DFT results

rVV10 gives P_S (site 5 of 7) in S7SeTaW3 (space group Pm, monoclinic) (1/28 substitution) a density of states within about 0.4 eV of the Fermi energy of 0.284 states/eV per atom.

DFT-PBEsol predicts that Sr2Pd2CuGe3 (space group Pm) has a density of states within about 0.4 eV of the Fermi energy of 0.549 states/eV per atom.